Relaxed structures from a DFT study of interstitial O near the interface of HfO2/SiO2 on Si(110)

They can include metastable forms and reference structures, such as a clean host or a free molecule. Learned potentials proposed many of the starting structures, and made any amorphous part.

A periodic cell (H4Hf34O131Si122, charge -2), relaxed in r2SCAN:
291
Lattice="10.8885 0 0 0 11.549 0 -0.6497 0.8591 35.8661" pbc="T T T"
Si 6.521 7.939 0.027
Si 2.384 5.792 0.142
Si 7.928 6.052 0.223
Si 2.54 9.772 0.185
Si 6.782 3.928 0.309
Si 1.149 7.84 0.268
Si 7.845 9.889 0.341
Si 1.244 0.141 0.525
Si 6.508 0.296 0.51
Si 8.1 1.984 0.501
Si 2.58 2.067 0.453
Si 1.1 3.874 0.529
Si 3.937 5.932 2.044
Si 5.352 7.86 2.08
Si 5.356 4.021 2.237
Si 9.303 5.925 2.204
Si 10.694 7.86 2.243
Si 3.896 9.721 2.171
Si 9.305 9.8 2.248
Si 5.167 0.147 2.374
Si 10.758 0.109 2.417
Si 9.437 2.048 2.401
Si 3.934 2.13 2.358
Si 10.681 4.016 2.432
Si 2.596 5.944 4.081
Si 6.588 7.843 4.118
Si 6.629 0.133 4.22
Si 2.542 2.115 4.249
Si 7.975 2.071 4.237
Si 6.655 4.032 4.199
Si 8.003 5.959 4.168
Si 1.181 7.845 4.165
Si 2.568 9.745 4.152
Si 7.981 9.751 4.195
Si 1.248 0.14 4.269
Si 1.207 4.047 4.285
Si 5.273 0.159 6.131
Si 10.719 0.154 6.133
Si 3.931 2.1 6.142
Si 5.284 4.029 6.114
Si 3.907 5.945 6.075
Si 9.349 5.953 6.108
Si 5.282 7.853 6.078
Si 10.738 7.856 6.12
Si 3.926 9.77 6.1
Si 9.349 9.772 6.127
Si 9.36 2.091 6.158
Si 10.717 4.034 6.199
Si 6.632 4.026 8.048
Si 7.986 5.959 8.026
Si 1.219 7.873 8.046
Si 6.599 7.862 8.022
Si 2.58 9.792 8.049
Si 1.217 11.712 8.014
Si 2.568 2.102 8.063
Si 7.996 2.101 8.092
Si 1.201 4.022 8.128
Si 2.575 5.936 8.055
Si 7.973 9.779 8.057
Si 6.624 11.722 8.056
Si 9.405 5.976 9.9
Si 10.695 11.707 9.864
Si 3.885 2.117 10.02
Si 9.396 2.101 10.009
Si 5.305 4.009 10
Si 3.907 5.912 10.03
Si -0.141 7.897 9.964
Si 5.243 7.866 9.954
Si 3.9 9.805 10.028
Si 9.344 9.795 9.977
Si 5.263 11.731 9.976
Si -0.167 4.052 10.066
Si 6.846 4.006 11.811
Si 8.084 5.985 11.799
Si 6.693 7.864 11.79
Si 1.112 11.72 11.757
Si 2.362 2.156 11.857
Si 1.233 7.856 11.885
Si 8.028 9.809 11.949
Si 6.658 11.754 11.861
Si 8.103 2.041 11.983
Si 2.543 5.93 11.997
Si 2.515 9.831 11.979
Si 1.02 4.059 12.132
Si 5.367 4.085 13.541
Si 5.144 0.425 13.618
Si 3.822 2.331 13.612
Si 5.385 8.001 13.699
Si -0.135 11.713 13.716
Si 4.068 5.996 13.818
Si 9.275 6.001 13.808
Si -0.078 7.79 13.804
Si 4.089 9.911 13.767
Si 9.481 9.691 13.859
Si 9.212 1.896 14.123
Si 10.426 3.991 14.158
O 1.232 11.864 14.685
H 5.864 0.685 14.866
H 8.276 6.214 14.895
O 6.362 8.353 14.975
O 3.279 2.771 15.145
O 5.628 3.937 15.212
O 0.836 7.829 15.209
O 3.503 5.462 15.308
O 8.752 9.35 15.31
O 8.235 1.49 15.418
O 3.864 9.698 15.4
O 0.212 4.233 15.672
Si 4.104 4.017 15.869
Si 7.269 9.248 15.965
O 6.846 10.811 16.144
Si 1.258 11.56 16.263
O 0.427 10.179 16.42
Si 0.916 8.644 16.598
Si 7.623 0.605 16.662
Si 3.449 9.922 16.928
O 2.709 11.368 16.936
O 0.533 1.191 17.028
Si -0.18 4.513 17.209
O 2.411 8.7 17.224
O 9.345 5.389 17.362
O 7.175 8.514 17.382
O 4.059 3.912 17.455
O 6.553 1.447 17.566
O -0.059 8.037 17.702
O 8.811 11.671 17.655
O 1.001 5.292 17.99
O 10.397 3.175 18.056
O 4.529 9.945 18.131
Si 0.497 1.963 18.429
Si 8.615 5.798 18.728
O 7.025 5.943 18.681
O 1.951 2.365 19.032
Si 6.53 1.849 19.153
O 8.977 7.37 19.178
Hf 6.844 7.996 19.234
Si 10.484 8.023 19.264
O 7.305 3.229 19.369
Hf 3.687 3.753 19.394
Hf 9.15 11.164 19.522
Si 1.228 5.54 19.6
O -0.079 1.035 19.659
O 4.772 7.953 19.717
Si 4.243 9.535 19.705
O 5.029 2.089 19.798
O 2.81 5.568 19.803
O 7.75 9.668 19.904
O 7.304 0.669 20.004
O 0.577 6.987 20.01
O 10.41 9.47 19.986
O 8.987 5.039 20.108
O 2.764 9.898 20.187
O 0.553 4.365 20.476
O 5.025 4.871 20.541
Hf 6.991 4.61 20.768
O 5.289 10.173 20.756
Hf 1.638 1.505 21.115
O 6.719 6.801 21.062
O 3.028 2.996 21.171
Hf 4.535 6.727 21.534
O 9.077 11.337 21.55
Hf 6.948 10.839 21.654
O 3.198 0.54 21.88
Hf 10.096 4.706 21.938
O 3.103 8.03 22.027
O 0.753 11.249 22.021
Hf 4.593 2.172 22.095
O 6.393 3.125 22.094
O 9.573 7.503 22.143
Hf 2.529 10.053 22.223
Hf 10.034 9.489 22.262
O 8.079 5.091 22.557
O 7.832 9.282 22.633
O 9.461 2.937 22.71
O 5.669 12.041 22.664
O 1.034 2.221 22.846
O 3.412 5.63 22.827
Hf 7.743 7.198 22.855
O 0.548 5.572 22.979
O 0.976 8.839 22.982
O 5.625 7.485 23.204
Hf 10.157 0.944 23.259
Hf 1.79 7.017 23.462
O 3.745 2.989 23.776
Hf 7.589 2.966 23.788
O 8.23 1.029 23.853
O 3.803 10.033 23.855
O 9.839 10.55 23.918
O 5.947 4.784 24.503
Hf 3.988 4.962 24.637
Hf 5.017 11.693 24.637
O 6.321 10.138 24.666
O 6.032 1.944 24.779
Hf 1.945 2.364 24.794
O 8.284 6.792 24.784
O 3.336 7.158 24.829
Hf 4.902 8.517 24.831
O 0.195 1.229 25.027
O 3.178 0.812 25.283
O 0.712 6.821 25.324
O 2.097 4.339 25.355
Hf 8.316 10.516 25.422
O 7.939 3.576 25.668
O 9.802 9.198 25.993
Hf 7.098 5.517 26.089
Hf 9.82 7.313 26.089
O 5.818 7.148 26.192
O 8.874 12.042 26.453
O 5.375 11.881 26.677
Hf 6.402 2.381 26.76
O 3.869 5.555 26.752
O 4.588 9.342 26.773
O 1.633 2.064 26.887
Hf 1.758 5.81 26.91
O 7.444 9.777 27.049
Hf -0.101 12.111 27.05
O 4.382 2.622 27.234
O 8.603 6.143 27.334
Hf 3.298 0.813 27.447
O 6.217 4.309 27.422
O 1.702 10.899 27.413
O 0.166 4.649 27.562
O 2.473 7.695 27.645
Hf 4.5 7.491 27.808
O -0.018 7.295 27.882
Hf 5.929 10.292 28.079
Hf 1.009 9.075 28.206
O 10.247 10.45 28.377
O -0.423 1.79 28.476
Hf 4.413 4.308 28.477
O 6.811 1.763 28.563
O 2.448 4.642 28.556
Hf 1.076 3.067 28.674
Hf 9.779 5.585 28.961
O 4.332 11.492 29.042
O 5.054 6.07 29.135
O 5.658 8.622 29.088
O 2.622 1.833 29.274
O 7.838 11.243 29.515
O 8.311 4.511 29.717
Si 9.328 10.56 29.717
Si 7.263 1.17 29.979
O 1.204 9.009 30.099
O 0.19 4.203 30.167
O 8.97 9.094 30.181
O 4.652 3.336 30.333
O 3.522 7.971 30.347
O 9.934 6.749 30.53
Hf 4.088 1.208 30.621
O 8.355 2.109 30.675
O 10.172 11.445 30.754
O 7.374 7.113 30.882
O 6.012 0.938 30.953
Hf 5.393 7.325 30.956
Si 8.18 3.678 31.085
Si 8.807 7.765 31.084
Si 2.228 8.335 31.192
O 0.389 2.157 31.74
Si 0.048 3.753 31.735
Si 5.184 4.058 31.742
O 4.803 5.588 31.842
O 6.784 3.869 31.861
O 1.642 6.989 31.881
O 9.389 4.004 32.136
O 3.221 11.866 32.122
Si -0.315 12.265 32.072
O 2.405 9.38 32.417
O 5.372 8.483 32.478
O 9.05 8.257 32.617
O 1.098 4.551 32.671
O 4.436 3.036 32.801
O 9.224 0.936 32.931
O 0.755 11.383 32.887
Si 2.29 10.874 32.996
Si 1.218 6.113 33.147
H 5.288 8.721 33.408
O -0.262 6.481 33.668
Si 9.544 7.623 34.001
Si 4.355 2.985 34.431
O 2.222 6.351 34.425
Si 8.97 1.022 34.513
O 2.66 10.825 34.589
O 8.343 6.931 34.824
O 8.184 2.384 34.937
O 2.81 2.998 34.914
O 5.112 4.335 34.938
O -0.606 8.766 34.897
O 5.033 1.616 34.99
O 8.197 11.219 34.957
O -0.443 1.143 35.139
H -0.515 4.541 35.278

A periodic cell (H4Hf34O131Si122, charge -2), relaxed in r2SCAN:
291
Lattice="10.8885 0 0 0 11.549 0 -0.6497 0.8591 35.8661" pbc="T T T"
Si 2.409 5.788 0.1
Si 6.676 7.922 0.148
Si 2.55 9.777 0.147
Si 8.008 5.969 0.19
Si 6.787 3.907 0.292
Si 1.177 7.839 0.28
Si 7.904 9.957 0.292
Si 8.13 1.982 0.449
Si 2.597 2.075 0.423
Si 1.257 0.153 0.476
Si 6.515 0.318 0.463
Si 1.115 3.879 0.49
Si 3.939 5.911 2.028
Si 5.325 7.857 2.118
Si 3.895 9.743 2.148
Si 5.379 4.018 2.231
Si 9.328 5.926 2.208
Si 9.323 9.793 2.235
Si 5.197 0.149 2.349
Si 3.951 2.128 2.331
Si 10.724 7.856 2.25
Si 10.773 0.108 2.375
Si 9.446 2.043 2.367
Si 10.7 4.007 2.399
Si 2.605 5.938 4.072
Si 6.616 7.844 4.119
Si 2.581 9.747 4.142
Si 1.25 0.136 4.245
Si 6.644 0.135 4.205
Si 2.554 2.11 4.223
Si 7.996 2.068 4.217
Si 6.669 4.024 4.194
Si 8.018 5.95 4.164
Si 1.197 7.843 4.174
Si 8 9.757 4.186
Si 1.213 4.043 4.265
Si 5.286 0.158 6.118
Si 10.734 0.151 6.121
Si 3.935 2.095 6.127
Si 9.373 2.087 6.147
Si 5.295 4.021 6.108
Si 3.919 5.938 6.066
Si 9.364 5.95 6.105
Si 5.289 7.851 6.07
Si 10.754 7.853 6.127
Si 3.936 9.771 6.092
Si 9.364 9.768 6.123
Si 10.732 4.029 6.188
Si 6.642 4.018 8.044
Si 7.998 5.953 8.021
Si 6.611 7.857 8.018
Si 2.593 9.788 8.047
Si 1.228 11.707 8.008
Si 6.635 11.718 8.046
Si 2.579 2.097 8.054
Si 8.011 2.095 8.086
Si 1.211 4.018 8.121
Si 2.588 5.93 8.051
Si 1.233 7.869 8.053
Si 7.984 9.774 8.054
Si 9.417 5.975 9.897
Si 10.708 11.697 9.863
Si 3.893 2.11 10.013
Si 9.41 2.093 10.007
Si 5.316 4.001 9.997
Si 3.917 5.907 10.029
Si -0.125 7.895 9.975
Si 5.253 7.862 9.957
Si 3.909 9.8 10.031
Si 9.353 9.787 9.979
Si 5.273 11.724 9.967
Si -0.157 4.048 10.064
Si 2.363 2.147 11.847
Si 6.863 3.998 11.803
Si 8.088 5.986 11.792
Si 6.692 7.862 11.806
Si 1.122 11.703 11.762
Si 6.671 11.745 11.846
Si 1.245 7.858 11.904
Si 8.117 2.028 11.982
Si 2.55 5.926 11.996
Si 2.543 9.827 11.999
Si 8.04 9.799 11.957
Si 1.025 4.053 12.134
Si 5.374 4.082 13.523
Si 5.168 0.434 13.609
Si 3.831 2.326 13.592
Si 5.399 7.996 13.739
Si -0.126 11.685 13.725
Si 4.078 5.992 13.816
Si 9.278 5.995 13.799
Si -0.065 7.78 13.832
Si 4.121 9.921 13.806
Si 9.478 9.67 13.889
Si 9.223 1.871 14.132
Si 10.406 3.976 14.155
O 1.247 11.809 14.683
H 5.917 0.741 14.829
H 8.27 6.203 14.877
O 6.369 8.313 15.027
O 3.287 2.761 15.119
O 5.637 3.924 15.187
O 0.847 7.815 15.231
O 3.509 5.443 15.293
O 8.744 9.32 15.329
O 8.26 1.473 15.431
O 3.909 9.744 15.438
O 0.143 4.225 15.679
Si 4.116 4 15.858
Si 7.263 9.245 16.01
O 6.842 10.817 16.106
Si 1.253 11.538 16.273
O 0.432 10.152 16.442
Si 0.944 8.624 16.631
Si 7.643 0.578 16.677
O 0.51 1.192 16.981
Si 3.472 9.942 16.971
O 2.696 11.37 16.964
Si -0.293 4.486 17.213
O 2.449 8.698 17.223
O 4.082 3.89 17.435
O 9.227 5.357 17.351
O 7.164 8.583 17.457
O 6.595 1.429 17.589
O 8.82 11.592 17.646
O -0.002 8.002 17.746
O 10.312 3.126 18.033
O 0.867 5.272 17.999
O 4.547 9.989 18.171
Si 0.474 1.958 18.393
Si 8.567 5.826 18.739
O 6.979 6.007 18.746
O 1.923 2.386 18.974
Si 6.559 1.849 19.176
O 8.977 7.388 19.165
Si 10.5 7.994 19.305
Hf 6.844 8.066 19.338
O 7.262 3.271 19.364
Hf 3.692 3.775 19.382
Hf 9.183 11.107 19.527
O -0.064 1.003 19.621
Si 1.145 5.464 19.607
O 2.729 5.502 19.722
O 5.04 2.054 19.796
O 4.764 7.993 19.766
Si 4.31 9.603 19.769
O 7.378 0.704 20.037
O 10.474 9.442 20.016
O 7.846 9.656 20.035
O 8.958 5.055 20.106
O 0.528 6.912 20.068
O 2.834 9.961 20.25
O 0.491 4.285 20.492
O 4.985 4.947 20.532
O 5.446 10.193 20.746
Hf 6.945 4.655 20.767
Hf 1.61 1.493 21.07
O 3.009 2.977 21.115
O 6.71 6.878 21.135
O 9.169 11.318 21.541
Hf 4.546 6.8 21.601
Hf 7.056 10.972 21.801
O 3.144 0.541 21.901
Hf 4.574 2.12 22.019
Hf 10.035 4.675 21.956
O 0.74 11.257 22.042
O 6.334 3.141 22.07
O 3.073 8.045 22.061
O 9.491 7.55 22.195
Hf 2.486 10.056 22.279
Hf 10.031 9.5 22.352
O 8.026 5.112 22.524
O 0.951 2.256 22.749
O 5.55 12.002 22.672
O 9.375 2.96 22.815
O 3.378 5.638 22.778
O 7.854 9.391 22.86
O 0.464 5.597 22.969
Hf 7.707 7.2 22.964
O 0.948 8.82 23.026
Hf 10.099 0.964 23.205
O 5.584 7.464 23.32
O 8.029 0.893 23.5
Hf 1.761 6.985 23.476
O 3.742 2.93 23.711
Hf 7.484 2.959 23.808
O 3.673 9.98 23.941
O 9.913 10.655 23.985
O 5.979 4.679 24.497
Hf 4.007 4.847 24.524
Hf 4.86 11.643 24.608
Hf 1.872 2.385 24.706
O 6.154 10.079 24.709
O 6.013 1.848 24.811
O 8.211 6.501 24.805
O 3.252 7.04 24.917
O 0.099 1.371 24.976
Hf 4.822 8.444 25.035
O 3.057 0.826 25.23
O 2.042 4.352 25.173
O 0.707 6.848 25.341
Hf 8.163 10.47 25.267
O 9.355 8.918 25.623
O 7.894 3.45 25.688
Hf 9.75 7.14 26.071
Hf 6.963 5.472 26.199
O 8.792 12.076 26.242
O 5.774 7.155 26.328
O 3.98 5.266 26.567
O 5.179 11.824 26.632
Hf 1.964 5.824 26.743
O 1.609 2.151 26.809
Hf 6.421 2.233 26.764
O 4.542 9.351 26.905
Hf -0.233 0.656 26.953
O 7.401 9.995 27.054
O 4.414 2.545 27.305
O 1.58 10.948 27.312
Hf 3.196 0.838 27.407
O 8.532 6.059 27.363
O 6.335 4.103 27.549
O 0.218 4.895 27.508
O 2.419 7.67 27.674
O -0.309 7.581 27.908
Hf 5.943 10.51 28.13
Hf 4.469 7.731 28.213
Hf 0.963 9.116 28.159
O 10.368 1.964 28.312
O 10.168 10.536 28.292
Hf 4.458 4.321 28.42
O 6.73 1.206 28.471
Hf 1.057 3.173 28.546
O 2.487 4.695 28.459
Hf 9.809 5.689 28.963
O 5.154 6.072 29.012
O 4.158 11.522 29.051
O 2.506 1.912 29.256
O 5.721 8.863 29.259
O 8.351 4.591 29.712
Si 9.421 10.586 29.738
O 7.887 11.134 29.82
Si 7.221 1.065 30.017
O 1.312 9.056 30.036
O 0.206 4.216 30.121
O 9.288 9.094 30.224
O 4.644 3.366 30.307
O 3.608 7.949 30.261
O 8.27 2.152 30.525
Hf 4.001 1.273 30.574
O 10.027 6.716 30.635
O -0.548 11.539 30.664
O 5.929 0.964 30.949
O 7.481 7.221 30.886
Si 8.18 3.703 31.027
Si 8.932 7.803 31.116
Si 2.317 8.372 31.123
Hf 5.514 7.464 31.189
Si 0.075 3.775 31.687
Si 5.196 4.102 31.7
O 0.469 2.194 31.778
O 6.797 3.889 31.83
O 4.83 5.624 31.848
O 1.752 7.04 31.857
Si -0.227 12.293 32.038
O 9.404 3.949 32.092
O 3.202 11.969 32.143
O 2.502 9.435 32.325
O 1.112 4.605 32.62
O 9.112 8.315 32.658
O 5.404 8.481 32.671
O 4.447 3.08 32.775
O 9.267 0.945 32.854
O 0.777 11.367 32.9
Si 2.333 10.895 32.964
Si 1.291 6.152 33.099
O -0.162 6.552 33.676
Si 9.597 7.639 34.009
Si 9.01 1.058 34.431
Si 4.355 3.004 34.385
O 2.284 6.35 34.406
O 2.692 10.79 34.57
O 8.415 6.863 34.803
H 5.17 8.752 34.78
O 8.198 2.401 34.876
O 2.812 3.006 34.883
O 5.102 4.345 34.941
O 8.253 11.252 34.915
O 5.032 1.634 34.961
O -0.633 8.777 34.97
O -0.419 1.2 35.09
H -0.5 4.543 35.239

A periodic cell (H4Hf34O131Si122), relaxed in r2SCAN:
291
Lattice="10.8885 0 0 0 11.549 0 -0.6497 0.8591 35.8661" pbc="T T T"
Si 2.395 5.825 0.172
Si 8.014 5.997 0.231
Si 6.696 7.966 0.244
Si 2.528 9.85 0.234
Si 6.756 3.955 0.326
Si 1.177 7.887 0.3
Si 7.896 10.022 0.343
Si 1.22 0.215 0.546
Si 6.49 0.364 0.519
Si 8.091 2.04 0.515
Si 2.582 2.118 0.462
Si 1.096 3.919 0.538
Si 3.921 5.949 2.077
Si 9.326 5.967 2.24
Si 5.297 7.897 2.172
Si 3.877 9.789 2.208
Si 5.354 4.06 2.26
Si 10.717 7.9 2.266
Si 9.319 9.836 2.268
Si 5.173 0.194 2.396
Si 10.752 0.158 2.437
Si 9.422 2.087 2.416
Si 3.93 2.171 2.366
Si 10.682 4.042 2.441
Si 2.584 5.976 4.109
Si 6.631 0.173 4.24
Si 6.655 4.063 4.218
Si 8.004 5.987 4.189
Si 1.181 7.881 4.197
Si 6.608 7.882 4.153
Si 2.56 9.785 4.187
Si 7.986 9.795 4.211
Si 1.239 0.177 4.291
Si 2.537 2.15 4.258
Si 7.975 2.108 4.258
Si 1.198 4.08 4.3
Si 5.272 0.191 6.148
Si 5.28 4.057 6.129
Si 3.906 5.972 6.092
Si 9.352 5.982 6.127
Si 5.274 7.884 6.092
Si 10.736 7.886 6.144
Si 3.926 9.805 6.121
Si 9.353 9.803 6.143
Si 10.717 0.186 6.153
Si 3.927 2.13 6.151
Si 9.361 2.122 6.176
Si 10.716 4.061 6.216
Si 7.984 5.981 8.038
Si 6.603 7.886 8.027
Si 1.221 11.738 8.027
Si 6.625 0.2 8.07
Si 2.569 2.127 8.073
Si 7.995 2.126 8.105
Si 1.204 4.046 8.139
Si 6.632 4.048 8.059
Si 2.574 5.96 8.068
Si 1.222 7.898 8.061
Si 2.579 9.818 8.066
Si 7.97 9.805 8.066
Si 9.407 5.995 9.908
Si 10.692 11.728 9.869
Si 3.889 2.137 10.025
Si 9.398 2.122 10.017
Si 5.307 4.027 10.008
Si 3.912 5.93 10.035
Si -0.143 7.917 9.971
Si 5.244 7.885 9.954
Si 3.906 9.826 10.036
Si 9.345 9.815 9.981
Si 5.266 11.752 9.99
Si -0.167 4.072 10.072
Si 6.85 4.022 11.815
Si 8.087 5.997 11.808
Si 6.699 7.877 11.784
Si 1.116 11.735 11.755
Si 2.361 2.172 11.854
Si 1.24 7.87 11.881
Si 6.665 11.772 11.872
Si 8.109 2.059 11.99
Si 2.543 5.943 11.994
Si 2.517 9.847 11.977
Si 8.03 9.824 11.95
Si 1.023 4.074 12.132
Si 5.365 4.098 13.539
Si 5.144 0.442 13.624
Si 3.82 2.344 13.607
Si 5.381 8.008 13.684
Si -0.129 11.719 13.711
Si 4.065 6.009 13.812
Si 9.282 6.005 13.816
Si -0.071 7.791 13.796
Si 4.094 9.925 13.757
Si 9.493 9.694 13.85
Si 9.224 1.904 14.124
Si 10.444 3.999 14.164
O 1.242 11.861 14.677
H 5.846 0.716 14.88
H 8.286 6.223 14.904
O 6.365 8.34 14.958
O 3.272 2.785 15.137
O 5.624 3.95 15.21
O 0.851 7.817 15.194
O 3.499 5.479 15.304
O 8.762 9.344 15.297
O 8.237 1.486 15.407
O 3.858 9.703 15.386
O 0.262 4.238 15.666
Si 4.098 4.032 15.856
Si 7.277 9.236 15.939
O 6.844 10.795 16.116
Si 1.257 11.547 16.252
O 0.43 10.164 16.403
Si 7.612 0.591 16.634
Si 0.926 8.632 16.581
Si 3.449 9.92 16.913
O 2.703 11.363 16.939
O 0.51 1.168 17.015
Si -0.12 4.514 17.203
O 2.417 8.691 17.214
O 4.046 3.922 17.446
O 9.412 5.4 17.358
O 7.19 8.495 17.356
O 6.53 1.421 17.537
O 8.792 11.659 17.643
O -0.055 8.023 17.683
O 10.424 3.182 18.049
O 1.073 5.268 18.002
O 4.537 9.936 18.112
Si 0.485 1.941 18.41
O 7.056 5.895 18.645
Si 8.646 5.768 18.712
O 1.945 2.324 19.019
Si 6.516 1.812 19.12
O 8.986 7.342 19.174
Hf 6.855 7.949 19.188
Si 10.486 8.013 19.241
O 7.313 3.177 19.347
Hf 3.661 3.723 19.365
Hf 9.129 11.148 19.5
O -0.101 1.023 19.648
Si 1.262 5.558 19.609
O 4.777 7.919 19.672
Si 4.233 9.497 19.667
O 5.01 2.066 19.766
O 2.848 5.591 19.851
O 7.723 9.635 19.885
O 7.269 0.625 19.981
O 0.597 6.998 19.997
O 10.391 9.458 19.967
O 9.004 4.997 20.093
O 2.74 9.828 20.136
O 0.588 4.377 20.479
O 5.031 4.791 20.513
Hf 7.006 4.56 20.735
O 5.239 10.135 20.759
O 6.706 6.733 21.018
Hf 1.624 1.478 21.084
O 3.007 2.971 21.155
Hf 4.496 6.652 21.428
O 9.05 11.307 21.539
Hf 6.922 10.781 21.615
O 3.19 12.048 21.811
Hf 10.105 4.664 21.925
Hf 4.595 2.125 22.016
O 3.095 7.98 22.009
O 0.738 11.216 21.997
O 6.402 3.07 22.068
O 9.559 7.461 22.09
Hf 10.011 9.444 22.225
Hf 2.508 10.012 22.155
O 8.086 5.038 22.538
O 7.812 9.228 22.6
O 5.668 12.017 22.639
O 9.454 2.877 22.683
O 1.027 2.179 22.837
O 3.403 5.589 22.803
Hf 7.739 7.147 22.802
O 0.959 8.797 22.945
O 0.525 5.555 22.993
O 5.612 7.429 23.116
Hf 10.154 0.89 23.233
Hf 1.791 6.99 23.443
O 3.751 2.92 23.744
Hf 7.591 2.915 23.753
O 3.801 10.024 23.78
O 8.244 0.98 23.895
O 9.815 10.493 23.895
O 5.967 4.711 24.452
Hf 4.003 4.872 24.561
O 6.313 10.128 24.632
Hf 5.003 11.677 24.595
O 8.321 6.769 24.745
Hf 4.895 8.498 24.659
O 6.044 1.901 24.78
Hf 1.927 2.311 24.761
O 3.335 7.142 24.827
O 0.197 1.158 25.015
O 3.16 0.773 25.271
O 2.084 4.292 25.307
O 0.702 6.815 25.339
Hf 8.312 10.532 25.396
O 7.95 3.536 25.65
Hf 7.145 5.465 26.01
O 5.858 7.097 26.027
O 9.809 9.233 26.027
Hf 9.807 7.341 26.077
O 8.873 12.023 26.482
Hf 6.418 2.371 26.736
O 3.876 5.469 26.679
O 4.558 9.27 26.661
O 5.338 11.834 26.658
Hf 1.742 5.724 26.841
O 1.612 2.033 26.887
O 7.42 9.772 27.034
Hf -0.102 12.067 27.043
O 4.381 2.585 27.188
O 8.595 6.145 27.31
Hf 3.282 0.784 27.415
O 6.207 4.318 27.395
O 1.722 10.842 27.385
O 0.145 4.631 27.55
Hf 4.498 7.372 27.533
O 2.48 7.608 27.654
O -0.059 7.323 27.906
Hf 5.833 10.208 27.963
Hf 1.046 9.037 28.196
Hf 4.388 4.217 28.432
O 10.321 10.434 28.448
O -0.426 1.741 28.488
O 6.791 1.765 28.547
O 2.444 4.568 28.489
Hf 1.049 3.027 28.684
Hf 9.786 5.628 28.939
O 5.543 8.486 28.97
O 4.324 11.433 29.019
O 4.846 6.08 29.09
O 2.634 1.809 29.262
O 7.932 11.302 29.54
O 8.273 4.608 29.726
Si 9.385 10.595 29.769
Si 7.279 1.191 29.959
O 0.195 4.295 30.127
O 1.369 8.927 30.094
O 8.967 9.132 30.219
O 4.657 3.3 30.312
Hf 4.094 1.132 30.593
O 8.355 2.171 30.636
O 9.882 6.773 30.56
Hf 5.435 7.219 30.726
O 6.023 0.934 30.931
O 3.703 8.559 30.879
O 10.258 11.406 30.855
Si 8.172 3.728 31.07
O 7.331 7.247 31.071
Si 8.829 7.831 31.146
Si 2.137 8.466 31.432
O 0.381 2.242 31.611
Si 0.045 3.836 31.69
Si 5.177 4.036 31.712
O 4.819 5.586 31.745
O 6.778 3.88 31.862
O 1.816 6.968 31.904
O 4.68 8.6 32.01
Si -0.303 0.834 32.087
O 9.39 4.068 32.11
O 3.232 11.737 32.086
O 1.108 4.585 32.657
O 9.096 8.336 32.664
O 1.964 9.444 32.674
O 4.414 3.072 32.803
O 9.229 1.09 32.922
O 0.783 11.688 33.047
Si 2.231 10.988 33.108
Si 1.287 6.12 33.177
O -0.183 6.573 33.642
Si 9.596 7.667 34.031
Si 4.344 3.036 34.433
Si 8.958 1.143 34.502
O 2.268 6.351 34.464
O 2.706 10.935 34.667
O 8.393 6.916 34.807
O 8.136 2.482 34.922
O 2.799 3.048 34.913
O 5.105 4.389 34.932
H 5.141 8.806 34.921
O 8.199 11.316 34.922
O 5.025 1.669 34.995
O -0.612 8.808 34.958
O -0.491 1.27 35.191
H -0.501 4.606 35.266
